a collision-limit estimate on ωB97M(2)//PBE0-D3(BJ) predicts that the gas-phase reaction Pt(C5Me5)2 → Pt(C5Me5) + C5Me5 (remark: not checked against measurements; far from the other functionals) has a log10(k∞,max/s⁻¹) at 200 °C of -19.3, a log10(k∞,max/s⁻¹) at 300 °C of -12.1 and a log10(k∞,max/s⁻¹) at 400 °C of -7.1.
a collision-limit estimate on CCSD(T)//PBE0-D3(BJ) gives the gas-phase reaction Cr(C2H4)(CO)5 → Cr(C2H4)(CO)4 + CO (remark: not checked against measurements; the program warned about an electronic state) a log10(k∞,max/s⁻¹) at 200 °C of 2.8, a log10(k∞,max/s⁻¹) at 300 °C of 5.5 and a log10(k∞,max/s⁻¹) at 400 °C of 7.4.
a collision-limit estimate on PBE0-D3(BJ) gives the gas-phase reaction [AlH2I]2 → 2 AlH2I (remark: not checked against measurements) a log10(k∞,max/s⁻¹) at 200 °C of 3.6, a log10(k∞,max/s⁻¹) at 300 °C of 6.2 and a log10(k∞,max/s⁻¹) at 400 °C of 8.0.
a collision-limit estimate on CCSD(T)//PBE0-D3(BJ) gives the gas-phase reaction HfCp2Me2 → HfCp2Me + Me (remark: not checked against measurements) a log10(k∞,max/s⁻¹) at 200 °C of -12.1, a log10(k∞,max/s⁻¹) at 300 °C of -6.7 and a log10(k∞,max/s⁻¹) at 400 °C of -3.0.
a collision-limit estimate on ωB97M(2)//PBE0-D3(BJ) gives the gas-phase reaction SiEt → Si + Et (remark: not checked against measurements) a log10(k∞,max/s⁻¹) at 200 °C of -13.3, a log10(k∞,max/s⁻¹) at 300 °C of -8.0 and a log10(k∞,max/s⁻¹) at 400 °C of -4.4.
a collision-limit estimate on ωB97M(2)//PBE0-D3(BJ) predicts that the gas-phase reaction InH3 → InH2 + H (remark: not checked against measurements) has a log10(k∞,max/s⁻¹) at 200 °C of -16.4, a log10(k∞,max/s⁻¹) at 300 °C of -10.6 and a log10(k∞,max/s⁻¹) at 400 °C of -6.5.
a collision-limit estimate on ωB97M-V//PBE0-D3(BJ) predicts that the gas-phase reaction WCl5(NMe2) → WCl4(NMe2) + Cl (remark: not checked against measurements) has a log10(k∞,max/s⁻¹) at 200 °C of -4.4, a log10(k∞,max/s⁻¹) at 300 °C of -0.6 and a log10(k∞,max/s⁻¹) at 400 °C of 2.0.
a collision-limit estimate on CCSD(T)//PBE0-D3(BJ) gives the gas-phase reaction MoCl2(OH)3 → MoCl(OH)3 + Cl (remark: not checked against measurements) a log10(k∞,max/s⁻¹) at 200 °C of -11.5, a log10(k∞,max/s⁻¹) at 300 °C of -6.6 and a log10(k∞,max/s⁻¹) at 400 °C of -3.2.
a collision-limit estimate on r2SCAN-D4//PBE0-D3(BJ) gives the gas-phase reaction Si(iBu)F3 → SiF3 + iBu (remark: not checked against measurements) a log10(k∞,max/s⁻¹) at 200 °C of -22.1, a log10(k∞,max/s⁻¹) at 300 °C of -14.8 and a log10(k∞,max/s⁻¹) at 400 °C of -9.6.
a collision-limit estimate on ωB97M(2)//PBE0-D3(BJ) predicts that the gas-phase reaction ZrCp2Me2 → ZrCp2Me + Me (remark: not checked against measurements) has a log10(k∞,max/s⁻¹) at 200 °C of -9.9, a log10(k∞,max/s⁻¹) at 300 °C of -5.0 and a log10(k∞,max/s⁻¹) at 400 °C of -1.5.
a collision-limit estimate on CCSD(T)//PBE0-D3(BJ) gives the gas-phase reaction RuCp(dmpd) → RuCp + dmpd (dmpd: 2,4-dimethylpentadienyl) (remark: not checked against measurements) a log10(k∞,max/s⁻¹) at 200 °C of -38.3, a log10(k∞,max/s⁻¹) at 300 °C of -27.9 and a log10(k∞,max/s⁻¹) at 400 °C of -20.7.
a collision-limit estimate on ωB97M-V//PBE0-D3(BJ) gives the gas-phase reaction SiCl3(OtBu) → SiCl3 + OtBu (remark: not checked against measurements) a log10(k∞,max/s⁻¹) at 200 °C of -35.3, a log10(k∞,max/s⁻¹) at 300 °C of -25.6 and a log10(k∞,max/s⁻¹) at 400 °C of -18.9.
a collision-limit estimate on PBE0-D3(BJ) predicts that the gas-phase reaction [Ge(OiPr)2]2 → 2 Ge(OiPr)2 (remark: not checked against measurements; at the collision or kT/h limit) has a log10(k∞,max/s⁻¹) at 400 °C of 13.1.
a collision-limit estimate on ωB97M-V//PBE0-D3(BJ) predicts that the gas-phase reaction InCl3(CO) → InCl3 + CO (remark: not checked against measurements; at the collision or kT/h limit) has a log10(k∞,max/s⁻¹) at 200 °C of 13.0.
a collision-limit estimate on ωB97M-V//PBE0-D3(BJ) gives the gas-phase reaction Rh(iPr-amd)(C2H4)2 → Rh(iPr-amd)(C2H4) + C2H4 (iPr-amd: N,N'-diisopropylacetamidinato) (remark: not checked against measurements) a log10(k∞,max/s⁻¹) at 200 °C of 4.2, a log10(k∞,max/s⁻¹) at 300 °C of 6.8 and a log10(k∞,max/s⁻¹) at 400 °C of 8.6.
a collision-limit estimate on r2SCAN-D4//PBE0-D3(BJ) predicts that the gas-phase reaction SiF3(Me-amd) → SiF2(Me-amd) + F (Me-amd: N,N'-dimethylacetamidinato) (remark: not checked against measurements) has a log10(k∞,max/s⁻¹) at 200 °C of -54.1, a log10(k∞,max/s⁻¹) at 300 °C of -41.5 and a log10(k∞,max/s⁻¹) at 400 °C of -32.7.
a collision-limit estimate on PBE0-D3(BJ) gives the gas-phase reaction GeMe3(SiCl3) → GeMe3 + SiCl3 (remark: not checked against measurements) a log10(k∞,max/s⁻¹) at 200 °C of -15.4, a log10(k∞,max/s⁻¹) at 300 °C of -9.3 and a log10(k∞,max/s⁻¹) at 400 °C of -5.0.
a collision-limit estimate on ωB97M(2)//PBE0-D3(BJ) predicts that the gas-phase reaction BrF3 → BrF2 + F (remark: not checked against measurements) has a log10(k∞,max/s⁻¹) at 200 °C of -8.4, a log10(k∞,max/s⁻¹) at 300 °C of -3.9 and a log10(k∞,max/s⁻¹) at 400 °C of -0.8.
a collision-limit estimate on PBE0-D3(BJ) gives the gas-phase reaction ReH(CO)5 → Re(CO)5 + H (remark: not checked against measurements) a log10(k∞,max/s⁻¹) at 200 °C of -15.6, a log10(k∞,max/s⁻¹) at 300 °C of -10.0 and a log10(k∞,max/s⁻¹) at 400 °C of -6.0.
a collision-limit estimate on r2SCAN-D4//PBE0-D3(BJ) predicts that the gas-phase reaction CoCp(CO)2 → Co(CO)2 + Cp (remark: not checked against measurements) has a log10(k∞,max/s⁻¹) at 200 °C of -20.8, a log10(k∞,max/s⁻¹) at 300 °C of -13.8 and a log10(k∞,max/s⁻¹) at 400 °C of -8.8.
a collision-limit estimate on ωB97M(2)//PBE0-D3(BJ) gives the gas-phase reaction TaF5(NHMe2) → TaF5 + HNMe2 (remark: not checked against measurements) a log10(k∞,max/s⁻¹) at 200 °C of 1.7, a log10(k∞,max/s⁻¹) at 300 °C of 4.6 and a log10(k∞,max/s⁻¹) at 400 °C of 6.6.
a collision-limit estimate on ωB97M-V//PBE0-D3(BJ) predicts that the gas-phase reaction InH2(NEt2) → InH(NEt2) + H (remark: not checked against measurements) has a log10(k∞,max/s⁻¹) at 200 °C of -16.8, a log10(k∞,max/s⁻¹) at 300 °C of -10.9 and a log10(k∞,max/s⁻¹) at 400 °C of -6.8.
a collision-limit estimate on PBE0-D3(BJ) gives the gas-phase reaction ZnMe(NEtMe) → ZnMe + NEtMe (remark: not checked against measurements) a log10(k∞,max/s⁻¹) at 200 °C of -12.1, a log10(k∞,max/s⁻¹) at 300 °C of -6.8 and a log10(k∞,max/s⁻¹) at 400 °C of -3.0.
a collision-limit estimate on ωB97M-V//PBE0-D3(BJ) predicts that the gas-phase reaction Al(OMe)3 → Al(OMe)2 + OMe (remark: not checked against measurements) has a log10(k∞,max/s⁻¹) at 200 °C of -33.4, a log10(k∞,max/s⁻¹) at 300 °C of -24.2 and a log10(k∞,max/s⁻¹) at 400 °C of -17.7.
a collision-limit estimate on PBE0-D3(BJ) gives the gas-phase reaction LaCl3(AsH3) → LaCl3 + AsH3 (remark: not checked against measurements) a log10(k∞,max/s⁻¹) at 200 °C of 10.8, a log10(k∞,max/s⁻¹) at 300 °C of 11.9 and a log10(k∞,max/s⁻¹) at 400 °C of 12.7.
a collision-limit estimate on r2SCAN-D4//PBE0-D3(BJ) gives the gas-phase reaction HfEt(OMe)3 → HfEt(OMe)2 + OMe (remark: not checked against measurements) a log10(k∞,max/s⁻¹) at 200 °C of -34.4, a log10(k∞,max/s⁻¹) at 300 °C of -24.9 and a log10(k∞,max/s⁻¹) at 400 °C of -18.2.
a collision-limit estimate on CCSD(T)//PBE0-D3(BJ) predicts that the gas-phase reaction GaH3(NCMe) → GaH3 + MeCN (NCMe: acetonitrile) (remark: not checked against measurements) has a log10(k∞,max/s⁻¹) at 200 °C of 9.9, a log10(k∞,max/s⁻¹) at 300 °C of 11.1 and a log10(k∞,max/s⁻¹) at 400 °C of 11.8.
a collision-limit estimate on r2SCAN-D4//PBE0-D3(BJ) predicts that the gas-phase reaction SiMe3(SiCl3) → SiMe3 + SiCl3 (remark: not checked against measurements) has a log10(k∞,max/s⁻¹) at 200 °C of -15.7, a log10(k∞,max/s⁻¹) at 300 °C of -9.5 and a log10(k∞,max/s⁻¹) at 400 °C of -5.2.
a collision-limit estimate on PBE0-D3(BJ) predicts that the gas-phase reaction Ti(tBu)4 → Ti(tBu)3 + tBu (remark: not checked against measurements) has a log10(k∞,max/s⁻¹) at 200 °C of 1.7, a log10(k∞,max/s⁻¹) at 300 °C of 5.1 and a log10(k∞,max/s⁻¹) at 400 °C of 7.5.
a collision-limit estimate on PBE0-D3(BJ) gives the gas-phase reaction InH2 → InH + H (remark: not checked against measurements) a log10(k∞,max/s⁻¹) at 200 °C of -0.7, a log10(k∞,max/s⁻¹) at 300 °C of 2.1 and a log10(k∞,max/s⁻¹) at 400 °C of 4.1.
a collision-limit estimate on ωB97M-V//PBE0-D3(BJ) predicts that the gas-phase reaction GaMe2(OtBu) → GaMe2 + OtBu (remark: not checked against measurements) has a log10(k∞,max/s⁻¹) at 200 °C of -24.7, a log10(k∞,max/s⁻¹) at 300 °C of -17.0 and a log10(k∞,max/s⁻¹) at 400 °C of -11.6.
a collision-limit estimate on PBE0-D3(BJ) gives the gas-phase reaction InCl2Br → InClBr + Cl (remark: not checked against measurements) a log10(k∞,max/s⁻¹) at 200 °C of -21.5, a log10(k∞,max/s⁻¹) at 300 °C of -14.8 and a log10(k∞,max/s⁻¹) at 400 °C of -10.0.